RPBE//rev-vdW-DF2 run on reaction Al(CH3CH(CH2)CH3)* + H* → Al* + CH3CH(CH3)CH3* on Al-terminated γ-TiAl(110) finished: E_a relative to separately adsorbed reactants = 2.15 eV
optB88-vdW//rev-vdW-DF2 run on reaction Ru(Me-amd)2(CO)2* + O* → Ru(Me-amd)(CO)2* + CH3NC(CH3)(O)NCH3* on Ru(10-15), Me-amd: N,N'-dimethylacetamidinate (remark: the same calculation in rev-vdW-DF2 missed its lab check; a much lower path may exist; only an estimate, as no saddle converged; further bonds break past the saddle) finished: E_a relative to separately adsorbed reactants = 2.51 eV
RPBE//rev-vdW-DF2 run on CH2C(O)O + O → CHC(O)O + OH reaction with all species adsorbed on Rh(111) finished: E_a relative to separately adsorbed reactants = 1.76 eV
r2SCAN+rVV10//rev-vdW-DF2 run on the reaction WOCl4* + H* → WOCl3* + HCl* on Si-terminated tetragonal WSi2(112) (remark: the same calculation in rev-vdW-DF2 missed its lab check; the saddle is only one stage's, and another may be higher; a lower path, on which other bonds change too, may exist; the barrier may be far too high, as the path may not begin at the reactant's lowest pose; DFT didn't follow the whole path) finished: E_a relative to separately adsorbed reactants = 2.13 eV
RPBE//rev-vdW-DF2 run on reaction Co(EtCp)* + O* → Co* + cyclo[C(CH2CH3)(O)CHCHCHCH]* on Co(0001) (remark: a lower path, on which other bonds change too, may exist) finished: E_a relative to separately adsorbed reactants = 2.72 eV
r2SCAN+rVV10//rev-vdW-DF2 run on reaction NH2* + O* → NH* + OH* on Al-terminated Al3Ta(110) (remark: the same calculation in rev-vdW-DF2 missed its lab check) finished: E_a relative to separately adsorbed reactants = 1.22 eV
optB88-vdW//rev-vdW-DF2 run on CH3N(C)CH2CCH2 + O → CH3N(C)CH2CCH + OH reaction with all species adsorbed on Ni(111) (remark: the same calculation in rev-vdW-DF2 missed its lab check) finished: E_a relative to separately adsorbed reactants = 0.93 eV
optB88-vdW//rev-vdW-DF2 run on NH2 + O → NH + OH reaction with all species adsorbed on Mo(321) (remark: the same calculation in rev-vdW-DF2 missed its lab check) finished: E_a relative to separately adsorbed reactants = 1.10 eV
optB88-vdW//rev-vdW-DF2 run on the reaction CHC(CF3)O* + O* → CC(CF3)O* + OH* on Ir(111) (remark: the same calculation in rev-vdW-DF2 missed its lab check) finished: E_a relative to separately adsorbed reactants = 1.61 eV
optB88-vdW//rev-vdW-DF2 run on conversion of H2* + F* to HF* + H* over IrSi(011) with Si termination (b the shortest axis, c the longest) (remark: the same calculation in rev-vdW-DF2 missed its lab check) finished: E_a relative to separately adsorbed reactants = 1.52 eV
rev-vdW-DF2 run on reaction between adsorbed H2O and one oxygen adatom forming 2 surface-bound OH species on the (111) face of platinum (remark: this method missed its lab check; the top lies below the separated reactants or products) finished: E_a relative to separately adsorbed reactants = 0.33 eV
optB88-vdW//rev-vdW-DF2 run on surface reaction CoCl2* + H* ⟶ CoCl* + HCl* on the Co/Si-terminated CoSi(100) slab (remark: the same calculation in rev-vdW-DF2 missed its lab check) finished: E_a relative to separately adsorbed reactants = 1.62 eV
rev-vdW-DF2 run on CH* + O* → OH* + C* on the W(110) surface (remark: this method missed its lab check) finished: E_a relative to separately adsorbed reactants = 2.27 eV
r2SCAN+rVV10//rev-vdW-DF2 run on surface reaction Si3H8(ads) + Cl(ads) → SiH3SiH2SiH2(ads) + HCl(ads) on Si-terminated hexagonal MoSi2(10-11) (remark: the same calculation in rev-vdW-DF2 missed its lab check; a lower path, on which other bonds change too, may exist) finished: E_a relative to separately adsorbed reactants = 1.81 eV
optB88-vdW//rev-vdW-DF2 run on surface reaction AlH(CH3)2I* + TiI3* ⟶ Al(CH3)2I* + TiHI3* on the Al-terminated Al3Ti(110) slab (remark: the same calculation in rev-vdW-DF2 missed its lab check; a bond is so stretched that an adsorbate may be little more than its pieces; the saddle is only one stage's, and another may be higher; the barrier may be far too high, as the path may not begin at the reactant's lowest pose; DFT didn't follow the whole path) finished: E_a relative to separately adsorbed reactants = 0.37 eV
rev-vdW-DF2 run on reaction Ru(C2H5)Cl(CO)3* + H* → RuCl(CO)3* + C2H6* on Al-terminated RuAl(100) (remark: this method missed its lab check; a much lower path may exist) finished: E_a relative to separately adsorbed reactants = 1.64 eV
optB88-vdW//rev-vdW-DF2 run on the reaction RhCl3* + H* → RhCl2* + HCl* on Al/Rh-terminated RhAl(110) (remark: the same calculation in rev-vdW-DF2 missed its lab check; only an estimate, as no saddle converged) finished: E_a relative to separately adsorbed reactants = 0.61 eV
optB88-vdW//rev-vdW-DF2 run on reaction AlH3Cl* + Cu* → AlH2Cl* + CuH* on Cu(111) (remark: the same calculation in rev-vdW-DF2 missed its lab check; the saddle is only one stage's, and another may be higher; DFT didn't follow the whole path) finished: E_a relative to separately adsorbed reactants = 0.29 eV
r2SCAN+rVV10//rev-vdW-DF2 run on surface reaction CoCl2* + SiH3* ⟶ CoCl* + SiH3Cl* on the Si-terminated CoSi2(111) slab (remark: the same calculation in rev-vdW-DF2 missed its lab check; only an estimate, as no saddle converged; further bonds break past the saddle; the top lies below the separated reactants or products) finished: E_a relative to separately adsorbed reactants = 0.30 eV
r2SCAN+rVV10//rev-vdW-DF2 run on surface reaction NH3* + Cl* ⟶ NH2* + HCl* on the Hf/N-terminated HfN(100) slab (remark: the same calculation in rev-vdW-DF2 missed its lab check; the program warned about an electronic state; freeing the products takes more than this barrier; a lower minimum lies just before the saddle; a reactant or product has no intact minimum) finished: E_a relative to separately adsorbed reactants = 2.09 eV
r2SCAN+rVV10//rev-vdW-DF2 run on TiI4* + SiCl3* → TiI3* + SiCl3I* step on the (111) surface of C54-phase TiSi2 with Si termination (remark: the same calculation in rev-vdW-DF2 missed its lab check; close to its periodic image, so may depend on the cell's size; only an estimate, as no saddle converged; further bonds break past the saddle) finished: E_a relative to separately adsorbed reactants = 0.64 eV
rev-vdW-DF2 run on the reaction TiCpNCl2* + H* → TiCpNCl* + HCl* on N/Ti-terminated TiN(100) (remark: this method missed its lab check; a lower minimum lies just before the saddle; probably too high; only an estimate, as no saddle converged; a reactant or product has no intact minimum) finished: E_a relative to separately adsorbed reactants = 2.14 eV
optB88-vdW//rev-vdW-DF2 run on surface reaction MoCl4* + SiCl3* ⟶ MoCl3* + SiCl4* on the Si-terminated Mo3Si(110) slab (remark: the same calculation in rev-vdW-DF2 missed its lab check; further bonds break past the saddle) finished: E_a relative to separately adsorbed reactants = 1.07 eV